Calculated properties

r²SCAN+rVV10 gives the reaction Ti-O + CH3OH → Ti-OCH3 + H-O of one molecule with one Ti-O bond in vitreous TiO2 (at one 2.08 Å bond picked for a low transition state, with the attacked Ti bonded to 5 O, and the leaving O to 2 Ti at an angle of 143° to the bond) (remark: barely checked against measurements; a learned potential made the glass; other bonds change too; probably about 0.2 eV too low, to judge by coupled cluster on molecules; the search is unsure in glasses with a metal; the attacked bond doesn't fully break) a transition-state energy (relative to the free gas and the empty glass) of 0.05 eV and an activation barrier (from the molecule's lowest state beside the bond) of 0.21 eV.
r²SCAN with a full core hole gives an O atom (neighbours Ga at 1.80 Å (which has 4 O), Zn at 1.94 Å (4 O), Zn at 1.99 Å (5 O); 3.3 Å from the defect) at an O vacancy (charge 0; the missing O was bonded to 2 In, 1 Ga and 1 Zn; nearest metals Ga at 1.5 Å, Zn at 1.8 Å, In at 2.0 Å, In at 2.5 Å and Zn at 3.3 Å) in a-InGaZnO4 model prepared by cooling at 3 K/ps (1 eV broadening, energy scale calibrated to ZnO's measured peak) (remark: not checked against measurements; a learned potential made the glass) a peak cross-section of the O K-edge absorption (1st of 3 peaks) of 0.95 Mb, a peak cross-section of the O K-edge absorption (2nd of 3 peaks) of 1.03 Mb and a peak cross-section of the O K-edge absorption (3rd of 3 peaks) of 0.39 Mb.
r²SCAN predicts that an O atom (bonded to 1 In, 1 Ga and 1 Zn; 3.72 Å from the defect) at an O vacancy holding two H (charge +2; as one H on metal and a hydroxyl; the missing O was bonded to 2 In and 1 Zn; nearest metals In at 1.8 Å, Zn at 2.5 Å, Zn at 2.7 Å, In at 2.8 Å and Zn at 3.2 Å) in amorphous indium gallium zinc oxide with an atomic ratio of In:Ga:Zn = 2:1:2 (remark: such values missed their lab check; a learned potential made the glass; the structure isn't a minimum in HSE06; includes a lasting rearrangement of the glass) has a quadrupole coupling C_Q of ¹⁷O of 5.66 MHz and a field-gradient asymmetry η of 0.48.
optB88-vdW//rev-vdW-DF2 predicts that decomposition of adsorbed SiICH3 to adsorbed CH3 and adsorbed SiI on Si/Ti-terminated Ti5Si3(0001) (remark: the same calculation in rev-vdW-DF2 missed its lab check; the program warned about an electronic state; the saddle has no imaginary mode on a rigid slab) has an activation barrier from the adsorbed reactant of 1.22 eV.
G0W0@ωB97X-D3(BJ)//ωB97X-D3(BJ) gives gaseous POF3 (name: phosphoryl fluoride) (remark: not checked against measurements) a binding energy of occupied level 7 (counted from the highest, with levels of like energy grouped) of 21.0 eV, a binding energy of occupied level 8 (counted from the highest, with levels of like energy grouped) of 23.4 eV, a binding energy of occupied level 9 (counted from the highest, with levels of like energy grouped) of 32.4 eV, a binding energy of occupied level 10 (counted from the highest, with levels of like energy grouped) of 39.9 eV and a binding energy of occupied level 11 (counted from the highest, with levels of like energy grouped) of 41.5 eV.
HSE06 gives niobium substituting for zinc in cubic MgZn7Se8 (No. 216) (an ordered alloy, on the 4b site with 4 Se neighbours at a mean 2.47 Å) (remark: less sure for a partly filled d or f shell; the host's gap may be too narrow) a transition level above valence band (+2/+1) of 0.46 eV, a transition level below conduction band (+2/+1) of 2.03 eV, a transition level above valence band (+1/0) of 2.19 eV and a transition level below conduction band (+1/0) of 0.30 eV.
r²SCAN-D4/SMD//B3LYP-D4 predicts that the aqueous H3PO4 etch reaction that breaks the In-O bond of [In(OH)3-OSi(OH)3]⁻ (In-silicate model cluster) (3 further explicit waters, etchant at 1 mol/L, a path on which the metal first binds the new group) (remark: this method missed its lab check; a structure keeps a stray imaginary mode; the metal has fewer neighbors than in many solids, so may react far more easily than its film; the metal may hold too few waters; ωB97M-V's barriers on metals are below measured ones; forms with a further bridge, which can be much lower, were left out) has a Gibbs energy barrier at 25 °C (largest rise from the reactants or any minimum reached first) of 38.0 kJ/mol.
r²SCAN predicts that cadmium impurity atoms dissolved in cubic W (No. 229) (remark: this method missed its lab check on differences between solutes) has an equilibrium activation energy of diffusion by vacancies, from its most stable site of 4.99 eV.
r²SCAN predicts that a calcium–silicon defect pair (Ca_Al–Si_Al) in AlN (charge 0) (remark: such values missed their lab check, which had only other elements) has an initial-state Al 2p binding-energy shift from the perfect crystal (one atom 2.6 Å from the defect's centre) of 0.07 eV, an initial-state Al 2p binding-energy shift from the perfect crystal (one atom 4.0 Å from the defect's centre) of 0.25 eV, an initial-state Al 2p binding-energy shift from the perfect crystal (one atom 4.1 Å from the defect's centre, the lower in value of 2 sorts there) of -0.29 eV, an initial-state Al 2p binding-energy shift from the perfect crystal (mean over 2 atoms 4.1 Å from the defect's centre, the higher in value of 2 sorts there) of 0.29 eV, an initial-state Al 2p binding-energy shift from the perfect crystal (one atom 4.2 Å from the defect's centre) of -0.33 eV and an initial-state Al 2p binding-energy shift from the perfect crystal (one atom 4.7 Å from the defect's centre) of 0.11 eV.
r²SCAN gives an O atom (bonded to 3 Zn; 2.30 Å from the defect) at interstitial H (charge +1; as a hydroxyl; nearest metals Ga at 2.4 Å, Zn at 2.6 Å, Zn at 2.7 Å, In at 2.7 Å and Ga at 3.0 Å) in amorphous indium gallium zinc oxide with an atomic ratio of In:Ga:Zn = 2:1:3 (remark: such values missed their lab check; a learned potential made the glass) a quadrupole coupling C_Q of ¹⁷O of 3.62 MHz and a field-gradient asymmetry η of 0.83.
r²SCAN+rVV10//rev-vdW-DF2 gives the dissociation of adsorbed SiHCl3 into adsorbed SiHCl2 and Cl on PF3-precovered Ni/Si-terminated NiSi(111) (2.6 PF3/nm²) (1.16 nm² cell) (remark: not checked against measurements) a reaction energy (each species adsorbed separately) of -1.61 eV.
HSE06 ΔSCF on r²SCAN+rVV10 geometries gives an O atom (bonded to H and O; donating an H bond to O) of intact adsorbed H2O2 on clean monoclinic HfO2(001) surface (coverage 0.95 per nm²) (remark: not checked against measurements; the surface is metastable, as it has a lower form; at best metastable, as a reacted form is lower; a bond of the surface opens; less sure, as electrons probably drifted into a level that the hole pulls down) a core-level O 1s binding-energy shift (relative to O bonded to H and O in gaseous H2O2) of -1.36 eV.
r²SCAN ΔSCF on r²SCAN+rVV10 geometries gives a surface O atom (bonded to Si, and to Zn of the adsorbate; 0.5 Å below the adsorbate-free surface's top heavy atom; one of 2 alike) beside the adsorbed product of the step O-H* + O-ZnMe* → (O)2Zn* + CH4 (earlier: ZnMe2 binds at O-H and loses Me as CH4) on amorphous SiO2 with 4.1 OH per nm² (coverage 0.69 per nm²) (remark: its lab check passed, but had no case like this; one small patch, and a learned potential made the glass; the surface is metastable, as it has a lower form; the product may have lower forms) a core-level O 1s binding energy (from the vacuum level of the adsorbate-free surface, calibrated to one measured line) of 536.86 eV, a core-level O 1s binding-energy shift (relative to the substrate's own line) of -1.34 eV, an initial-state part of the O 1s shift (relative to the substrate's own line) of -1.09 eV and a final-state (screening) part of the O 1s shift (relative to the substrate's own line) of -0.25 eV.
ωB97M-V//ωB97X-D3(BJ) predicts that the gas-phase dissociation LaH(tBu)2⁺ → La(tBu)2 + H⁺ (remark: not checked against measurements) has a dissociation energy at 0 K of 10.35 eV.
r²SCAN ΔSCF on r²SCAN+rVV10 geometries gives a C atom (bonded to 2 F and C, and to O of the surface) of intact adsorbed hexafluorobutadiene on (-111)-oriented monoclinic ZrO2 after surface hydroxylation (4.5 × 10¹⁴ OH/cm² in bridging sites) (coverage 0.75 per nm²) (remark: its lab check passed, but had no case like this) a core-level C 1s binding energy (from the vacuum level of the adsorbate-free surface, calibrated to one measured line) of 295.54 eV.
B3LYP-D4/C-PCM predicts that the third transition state in the aqueous cleavage of the Si-N bond of Si(OH)3-NHSiH3 (a cluster model of silicon nitride) by F⁻ (4 further explicit waters, etchant at 1 mol/L, associative path; at this point: H transfer) has a Si-N distance (bond to the leaving group) of 2.056 Å and a magnitude of the imaginary frequency of 610 cm-1.
LC-ωPBE-D3(BJ)/SMD//B3LYP-D4 predicts that the aqueous cleavage of the Si-H bond of SiH-H on an edge of a ten-atom cage cut from silicon and capped with H, as on a (100) face (a cluster model of silicon) by HF with H3O⁺ (3 further explicit waters, etchant at 1 mol/L, its parts already together, direct path with no adduct) (remark: this method missed its lab check) has a Gibbs energy barrier at 25 °C (largest rise from the reactants or any minimum reached first) of 100.4 kJ/mol and a log10 of the Eyring rate per bond in s⁻¹ (25 °C, 1 mol/L of preassociated etchant) of -4.8.
r²SCAN predicts that hydrogen interstitial (H_i) in a-In-Sn-Zn-O with In:Sn:Zn = 4:1:1 (150-atom sample no. 3, Fermi level at the conduction band minimum, against ½H2) (remark: a learned potential made the glass; not checked against measurements; the trap may ionise in a larger cell; includes a lasting rearrangement of the glass) has a formation energy at the most stable site (charge -1, as a hydroxyl beside two trapped electrons) of 0.63 eV.
HSE06 predicts that a near-interface V_N–F defect in the Al2O3/GaN(0001) stack (4.1 Å into the GaN from interface 1, the Ga face, (0001), of GaN against Al2O3) (remark: one site in one model; not checked against measurements) has a passivation reaction energy (negative if exothermic) exchanging atoms with F2 molecules (Fermi level at mid-gap of GaN) of -4.29 eV and a passivation reaction energy (negative if exothermic) from HF, releasing 1/2 H2 (Fermi level at mid-gap of GaN) of -1.39 eV.
B3LYP-D4/C-PCM predicts that aqueous hydrolysis of the silicon–nitrogen bond by H2O in silicon nitride modeled as the SiF3-NHSiH3 cluster (4 further explicit waters, in pure water, associative path) (remark: this method missed its lab check; rough, as its top isn't a saddle; ωB97M-V's Si-N barriers are far below those from measured etch rates) has a Gibbs energy rise at 25 °C (between the two points that set ωB97M-V's barrier) of 24.2 kJ/mol.
HSE06 predicts that a boron–hydrogen defect pair (B_C–H_i) in 3C-SiC (3C polytype, charge +1, spin 1/2, about C2v symmetry, nucleus: C with 4 Si at 1.87 to 1.89 Å, 3.12 Å from the atom with the most spin, mean of 4 alike) (remark: probably depends on the cell's size) has a principal ¹³C hyperfine value (smallest in size) of -0.78 MHz, a principal ¹³C hyperfine value (middle in size) of -1.09 MHz, a principal ¹³C hyperfine value (largest in size) of 7.91 MHz and a core-polarization part of the isotropic ¹³C hyperfine coupling of -3.22 MHz.
r²SCAN+rVV10 predicts that the band of the symmetric C-H stretch of CH3 bonded to O (one mode per cell) at the reacting site after the step Si-H* + Hf(MeCp)2Me(OMe) → Si-Hf(MeCp)2(OMe)* + CH4 on (2×1)-reconstructed Si(100) surface with each dimer atom capped by a single H (1.2 nm² cell) (remark: the product may have lower forms) has a harmonic wavenumber of 2951 cm-1, an anharmonic wavenumber (Morse estimate) of 2814 cm-1 and a harmonic wavenumber with D in place of H of 2113 cm-1.
RPBE on r²SCAN geometries gives the nitrogen recoil atom in BN (hexagonal BN structure, bonded to 3 B, 192-atom cell at 0 K, at r2SCAN+rVV10's lattice, kicked about 3° off [11-20], 33° from pointing at a bonded neighbour, on a line that passes 0.1 Å from the N atom 2.5 Å ahead, one trajectory after a recoil of 32.6 eV) (remark: not checked against measurements) a potential energy over the perfect crystal's (at the trajectory's highest frame) of 24.04 eV.
r²SCAN+rVV10 predicts that a single Ta adatom at an A step (with a square microfacet) of Os(0001) has a distance to the nearest Os atom (at the step's foot) of 2.52 Å, a Bader charge (at the step's foot) of 1.15 e and a magnitude of its Hirshfeld spin moment (at the step's foot) of 0.00 μB.
r²SCAN ΔSCF on HSE06 geometries gives an O atom (bonded to 1 P at 1.69 Å, 1 Ge at 1.93 Å and 1 Hf at 2.30 Å; bonded to the added P; 0.1 Å into the amorphous HfO2 from the interface) at a Ge dangling bond (backed by two Ge and one O) with P in place of the Ge (charge 0; 0.3 Å into the Ge from the interface) in a stack of HfO2 on Ge(001) (remark: atoms' shifts narrowly missed their lab check; one small model of the interface; includes a wider rearrangement of the stack) a core-level O 1s binding-energy shift (relative to the mean line inside the amorphous HfO2 without the defect) of 2.38 eV.
r²SCAN ΔSCF on HSE06 geometries predicts that a Si atom (bonded to 1 H at 1.44 Å and 3 O at 1.61 to 1.64 Å; bonded to the added H; 2.6 Å into the amorphous SiO2 from the interface at the Si face (0001) of 4H-SiC) at an O vacancy with added 2 H (charge 0; 1.0 Å into the amorphous SiO2 from the interface at the Si face (0001) of 4H-SiC) in a stack of SiO2/4H-SiC structure with polar interfaces (remark: atoms' shifts narrowly missed their lab check; one small model of the interface; the frozen core made Si's shifts 12% too large in test molecules; includes this model's interface dipole) has a core-level Si 2p binding-energy shift (relative to the mean line inside the 4H-SiC without the defect) of 1.53 eV.
RPBE//rev-vdW-DF2 gives the reaction SiBrCl3* → SiBrCl2* + Cl* on Si/Ti-terminated C54-TiSi2(131) (axes a < b < c) (remark: not checked against measurements) a reaction energy (each species adsorbed separately) of -2.32 eV.
TASK on r²SCAN+rVV10 geometries predicts that a short-circuited Mo(110)/HfO2(001)/Mo(110) capacitor with a polar Pca2_1 film (8 cation planes thick, bcc Mo strained to fit the film, abrupt single-domain model, polarization counted from cubic fluorite, with 1/2 O added for each outermost cation at its top interface, at the top electrode) (remark: the same calculation in r2SCAN+rVV10 missed its lab check; includes any change in the interface's bonding) has a change in the electron barrier on polarization switching (pointing away from the electrode minus toward it) of 0.16 eV.
r²SCAN on HSE06 geometries gives niobium substituting for gallium in GaN (charge +1, spin 1/2, about C1 symmetry, nucleus: Ga with 4 N at 1.92 to 1.97 Å, 3.24 Å from the atom with the most spin) (remark: the isotropic part lacks core polarization; in a test radical the isotropic part was over 25% off the all-electron value) an isotropic ⁶⁹Ga hyperfine coupling a of 105 MHz and an axial ⁶⁹Ga hyperfine coupling b (A∥ = a + 2b) of 4.05 MHz.
r²SCAN+rVV10 on r²SCAN geometries predicts that La interstitial in a-CaMgSi2O6 (charge +3, mean over cells) (remark: not checked against measurements; a learned potential made the glass; a lower path may be missing) has a barrier to migrate 10 Å from its lowest site of 3.84 eV.
RPBE//r²SCAN+rVV10 predicts that (010)-oriented α-MoO3 with 7.0 HBr/nm² adsorbed on a previously adsorbate-free surface (1.29 nm² cell) (remark: a rebuilt layer, which a real surface needn't reach; the slab may be too thin) has a shift of the vacuum level from the unmodified surface (against the potential deep in the slab) of -1.31 eV.
ωB97X-D3(BJ) predicts that the product complex of the gas-phase silylation MnCp2 + SiH4 → Mn(SiH3)Cp + CpH (sextet) has a H-C distance (bond that the reaction forms) of 1.10 Å and a H-C Mayer bond order (bond that the reaction forms) of 0.91.